## Hf3TaFe4 in P4/mmm
SevenNet-l3i5 (machine-learned potential) results
formation energy from the elements: -0.36 eV per atom

## Lu4SnTe4 in C2/m
r²SCAN results
formation energy from the elements: -1.37 eV per atom

## Ba3Sc2HfO9 in P-3m1
PBEsol results
formation energy from the elements: -3.12 eV per atom

## Ba2Ru4As3P in Amm2
LAK results
remark: doubtful: it includes the strain energy of another functional's geometry
formation energy from the elements: -0.86 eV per atom

## Pt3HgIn2 in P4/mmm
mBEEF results
formation energy from the elements: -0.25 eV per atom

## Sc4FePt in P4/mmm
BEEF-vdW results
formation energy from the elements: -0.42 eV per atom

## Hf3CN2 in C2/m, C2/m site ordering, fraction of unlike pairs = 50%
r²SCAN results
formation energy from the elements: -1.78 eV per atom

## Ag2In3Bi in Fmm2
PET-OMat-S (machine-learned potential) results
formation energy from the elements: -0.01 eV per atom

## SnGe3C6 in I-4m2
r²SCAN results
formation energy from the elements: 0.86 eV per atom

## BaAg2AlS4 in I-42m
r2SCAN+SOC results
remark: doubtful: it includes the strain energy of another functional's geometry
formation energy from the elements: -1.13 eV per atom

## NaAg2PCl6 in R3
rev-vdW-DF2 results
formation energy from the elements: -0.83 eV per atom

## Sc6In2ON in P4/mmm
SevenNet-0 (machine-learned potential) results
formation energy from the elements: -1.39 eV per atom